First-principles data

Task: estimate the PBE0 result for chalcopyrite ZnGeN2 (-0.5% equibiaxial strain in (001)).
Answer: computed minimum direct band gap 3.719 eV
Measurements on unstrained ZnGeN2 (orthorhombic, Pna21) find a band gap of 3.3 eV (direct).

Q: What does DFT-r2SCAN give for MAX-phase Zr2InN (+0.75% equibiaxial strain in (0001))?
A: The unit-cell edge length a is 3.316 Å, the c lattice constant is 14.81 Å, the crystal density is 7.330 g/cm^3, the average distance from each atom to its closest neighbor is 2.490 Å, the d_min(N–first shell) is 2.281 Å and the longest N–neighbour distance in the first coordination sphere is 2.281 Å.
In the lab, unstrained Zr2InN (MAX phase, P63/mmc) shows a = 3.27, c = 14.83 Å. In the lab, unstrained Zr2InN (hexagonal, P63/mmc) shows a density of 7.53 g/cm³ (X-ray density).